Simulation summary

Calculations on Sb substituting for Nb (site 1 of 2) in CoNb3S6 (P6322) (1 in 12) with r2SCAN (remark: doubtful: a missing or small moment may come from starting with too little spin, or none) yield a density of states within about 0.4 eV of the Fermi level of 0.453 states/eV per atom.